Q: What does DD-PBE0 on HSE06 geometries give for a Ni interstitial in m-HfO₂ (charge +1, spin 1/2, about Ci symmetry, nucleus: Hf with 7 O at 2.04 to 2.25 Å, 3.78 Å from the atom with the most spin, mean of 2 alike)?
A: The Voronoi spin population of the atom is 0.002 electrons.

Task: estimate the r2SCAN+rVV10 result for Sr/1T-SnS₂ monolayer with one upper-face S monovacancy (one Sr atom, no substrate) (remark: this method missed its lab check; the highest hop lies on one face, not in the crossing).
Answer: saddle-point energy for passing through, measured from the free-atom limit -3.31 eV, E_f of the penetration transition state (μ_Sr = bulk Sr) -1.33 eV and transition-state energy of through-layer migration, adatom on the pristine layer as reference 0.68 eV

Task: estimate the r2SCAN+rVV10//rev-vdW-DF2 result for CH₃NH₂ on Al/Ir-terminated IrAl(110) (remark: the same calculation in rev-vdW-DF2 missed its lab check on binding energies).
Answer: ΔG of adsorption at 200 °C and a pressure of 10 Pa, harmonic adsorbate model -0.03 eV, ΔG of adsorption at 300 °C and a pressure of 10 Pa, harmonic adsorbate model 0.22 eV and ΔG of adsorption at 400 °C and a pressure of 10 Pa, harmonic adsorbate model 0.47 eV

Q: What does r2SCAN-D4//ωB97X-D3(BJ) give for the gas-phase dissociative ionization e⁻ + SnH3Cl → SnH3 + Cl⁺ + 2 e⁻ (remark: not checked against measurements)?
A: The thermodynamic threshold energy at 0 K is 16.94 eV.

Task: estimate the LDA + Kubo-Greenwood on PBEsol geometries result for randomly placed interstitial C atoms in NiSi2 (Fm-3m) (5.8 per 100 lattice sites, atoms at rest, averaged over directions) (remark: not checked against measurements; many defects may have changed form on relaxing; not fully relaxed).
Answer: ρ_res 113 μΩ·cm and ρ_res/c (c = defect concentration) 19 μΩ cm per % of sites

Task: estimate the HSE06 ΔSCF on r2SCAN geometries result for a N interstitial in ordered Hf₀.₅Zr₀.₅O₂ (Pc) (polar orthorhombic phase, Hf and Zr in alternate (001) planes, charge +3, atom: O with 1 N at 1.43 Å, 2 Hf at 2.17 to 2.61 Å and 1 Zr at 2.39 Å, 1.4 Å from the defect) (remark: such values missed their lab check).
Answer: O 1s core-level shift relative to the same site in the perfect crystal 3.70 eV and O 1s binding energy minus its site-averaged value in the defect-free lattice 3.46 eV

Q: What does LAK + Boltzmann transport with a constant mean free path give for SrPd₂Bi₂ (P4/nmm) (after r2SCAN structural relaxation) (remark: not checked against measurements; without dispersion, so weakly bound layers or chains may lie too far apart)?
A: The transverse orbital magnetoresistance Δρ/ρ at Bλ = 100 T nm (averaged over three axes) is 3.4 %, the transverse orbital magnetoresistance Δρ/ρ at Bλ = 1000 T nm (averaged over three axes) is 77 %, the orbital contribution to the longitudinal magnetoresistance at Bλ = 100 T nm, averaged over x, y and z is 1.3 % and the orbital contribution to the longitudinal magnetoresistance at Bλ = 1000 T nm, averaged over x, y and z is 16 %.

Task: estimate the DFT-r2SCAN result for an ordered alloy with S substituting for 1 of 8 P atoms in InP (F4̄3m) (cell formula In₈P₇S, SG F4̄3m, charge 0, shear plane (111), shear direction [112̄], other σij = 0).
Answer: d_min(In–S) at peak stress (neighbor pairs of the unstrained lattice) 2.64 Å, maximum In–S bond length at peak stress (bonds as defined in the unstrained crystal) 2.71 Å, d_min(In–P) at peak stress (neighbor pairs of the unstrained lattice) 2.54 Å and maximum In–P bond length at peak stress (bonds as defined in the unstrained crystal) 2.64 Å

Task: estimate the DFT (LDA) result for polar orthorhombic (Pca21) Hf0.5Zr0.5O2 with La on 3.12% of the cation sites and F on 1.56% of the anion sites (stress-free, one quasi-random Zr16Hf15LaO63F cell) (remark: not checked against measurements).
Answer: unit-cell parameter a 5.212 Å, b-axis length 5.020 Å and c-axis lattice constant 5.038 Å

Task: estimate the DFT-r2SCAN result for an Ir interstitial in α-quartz SiO₂ (P3₂21) (defect charge of -1).
Answer: q_Bader(O) for one atom 2.0 Å from the defect center -1.39 e, q_Bader(O) for one atom 2.1 Å from the defect center -1.57 e, average partial charge from Bader analysis of 2 silicon atoms 2.3 Å away from the defect center 3.08 e, q_Bader(O) for one atom 2.9 Å from the defect center -1.63 e, q_Bader(O) for one atom 3.0 Å from the defect center -1.61 e and q_Bader(Si) for one atom 3.0 Å from the defect center 3.22 e

Task: estimate the RPBE//rev-vdW-DF2 result for WOF* → WO* + F* on W(110).
Answer: intrinsic activation energy of the surface step, from the adsorbed reactant 1.40 eV

Q: What does r2SCAN+rVV10 give for the etch step *CuI + *I → CuI2(g) (the Cu is an adatom, and takes I from the terrace) on Cu(100) with 1.0 I per nm² on its terrace (1.01 nm² cell)?
A: The ΔE_ZPE for the activation barrier is 0.00 eV.

Q: What does ωB97M-V without VV10//ωB97X-D3(BJ) give for gaseous SnCl(OEt) (name: chloro(ethoxo)tin)?
A: The total dipole moment is 1.73 D.

Q: What does r2SCAN+rVV10 give for the band of the antisymmetric C-H stretch of CH3 bonded to Si (4 modes per cell) at the reacting site after the step N-H* + SiMe3(NMe2) → N-SiMe2(NMe2)* + CH4 on NH₂/NH-terminated β-Si₃N₄(0001) (6.0 NH₂ nm⁻², 6.0 NH nm⁻²) (cell covering 1.5 square nanometres) (remark: the product may have lower forms)?
A: The avg. bond length (stretching bonds) is 1.095 Å and the interatomic force constant along the bond axis, from the Cartesian Hessian is 29.9 eV/Å².

Q: What does HSE06-D3(BJ)//r2SCAN+rVV10 give for the etch step (*Si)SiI3 + H(g) → *Si• + SiHI3(g) (H• breaking the last Si-Si back bond) on Si(111), with one H on each top Si atom (1.15 nm² cell) (remark: not checked against measurements)?
A: The adsorption energy before reaction (negative if bound) is -0.02 eV, the overall reaction energy, separated reactants to separated products is -0.37 eV, the reaction energy before product desorption, relative to the separated reactants is -1.09 eV and the reaction energy of the product desorption step is 0.72 eV.

Task: estimate the transition-state theory on r2SCAN+rVV10 (no better than guessing on published processes) result for the initial uptake of MoOCl4 after the inhibitor butanal (100 Pa; a layer with a one-molecule gap in each cell wherever it stays) on Mo(110) (clean) vs. a-SiO₂ (4.1 OH nm⁻²) (P_prec = 10 Pa) (remark: this method missed its lab check on sticking probabilities; first steps on ideal surfaces, not a film's selectivity; one patch of a glass that a learned potential made; the limits are for a further step that takes 1 s or no time; the slab has a lower form; this approach missed its lab check on selectivity; uptake on Mo(110) is rough).
Answer: lower limit of log10 r_uptake(Mo(110)) − log10 r_uptake(SiO₂) at 550 °C 0.9 and maximum log10 ratio of uptake rates, Mo(110) over SiO₂, at 550 °C (upper bound) 2.3

Q: What does DFT-PBEsol give for a Cl interstitial in rhombohedral LaAlO₃ (in the energetically most favorable arrangement on its migration route) (remark: rough, as the host's stress is far from linear; a rival form or path lies close; depends on the cell's size; not checked against measurements)?
A: The lowest diagonal component of the elastic dipole tensor in its principal axes, for charge state +1 and a Fermi level at the valence band edge (positive if it swells the crystal) is 19.8 eV, the intermediate principal value of the elastic dipole tensor (positive = expansive) for charge state +1, Fermi level at the VBM is 30.6 eV and the highest elastic dipole principal value for the defect with charge +1, Fermi level at the top of the valence band (expansion positive) is 47.2 eV.

Task: estimate the a collision-limit estimate on CCSD(T)//PBE0-D3(BJ) result for the gas-phase reaction GeF(OH)3 → Ge(OH)3 + F (remark: not checked against measurements).
Answer: log10 of the upper-bound first-order rate constant (s⁻¹) in the high-pressure limit at 200 °C -42.9, log10 of the upper-bound first-order rate constant (s⁻¹) in the high-pressure limit at 300 °C -32.4 and log10 of the upper-bound first-order rate constant (s⁻¹) in the high-pressure limit at 400 °C -25.1

Task: estimate the HISS result for a Si dangling bond (backed by three Si, a centre of the Pb family) near the interface of SiO2 on Si(001) under 1.5% biaxial tension (0.9 Å into the Si from interface 1) (remark: one site in one model; the same calculation in HSE06 failed its lab check).
Answer: 0/-1 trap level above the silicon valence band edge 1.14 eV

Task: estimate the DFT-PBEsol result for boron-doped wurtzite AlN (16.7% of cation sites) ((0001) thin film under -2% biaxial strain, one quasirandom Al₄₀B₈N₄₈ supercell, monodomain state) (remark: the same calculation in r2SCAN+rVV10 missed its lab check; linear only in small strains; functionals disagree widely).
Answer: piezoelectric modulus d33,f of a laterally clamped film along the surface normal 1.50 pm/V

Q: What does rev-vdW-DF2 give for AlCl₂ adspecies on the Al termination of Al₃Ti(110)?
A: The q_ads (Bader) is -0.71 e, the ΔΦ (after minus before adsorption) at one adsorbate per 1.4 nm² is 0.31 eV and the highest harmonic vibrational frequency of the adsorbate is 444 cm^-1.

Q: What does LAK on r2SCAN geometries give for an O atom (bonded to 3 Ga; 2.79 Å from the defect) at an O vacancy (charge +2; the missing O was bonded to 2 Ga and 1 Zn; nearest metals Ga at 2.5 Å, Ga at 2.9 Å, Zn at 3.0 Å, Ga at 3.6 Å and In at 3.8 Å) in amorphous InGaZnO4 of low density (4.75 g/cm³) (remark: such values missed their lab check; a learned potential made the glass)?
A: The C_Q(¹⁷O) is 4.55 MHz.

Q: What does a collision-limit estimate on ωB97M(2)//PBE0-D3(BJ) give for the gas-phase reaction InMe(OH)2 → InMe(OH) + OH (remark: not checked against measurements)?
A: The log10 of the upper-bound first-order rate constant (s⁻¹) in the high-pressure limit at 200 °C is -23.0, the log10 of the upper-bound first-order rate constant (s⁻¹) in the high-pressure limit at 300 °C is -15.9 and the log10 of the upper-bound first-order rate constant (s⁻¹) in the high-pressure limit at 400 °C is -10.9.

Task: estimate the DFT-HSE06 result for a pair made of a substitutional As atom and a F interstitial in diamond-cubic Ge (Fd3̄m) (most favourable atomic arrangement for each defect charge).
Answer: formation energy change ΔE_form of the defect in charge state 0 for a -1.5% hydrostatic change in cell volume 61 meV, formation energy change ΔE_form of the defect in charge state 0 for a +1.5% hydrostatic change in cell volume -59 meV, strain-induced change in formation energy of the defect in charge state 0, most favourable orientation, (001) biaxial strain of -2% 105 meV, strain-induced change in formation energy of the defect in charge state 0, most favourable orientation, (001) biaxial strain of +2% -104 meV, change in defect formation energy at -1% strain under uniaxial stress along [110] for charge state 0, most favorable orientation 22 meV and change in defect formation energy at +1% strain under uniaxial stress along [110] for charge state 0, most favorable orientation -30 meV